Computed values

Zr₃B₄ in Immm was studied in DFT (r2SCAN), where its electronic density of states near the Fermi level (within about 0.4 eV) equals 0.420 states/eV per atom.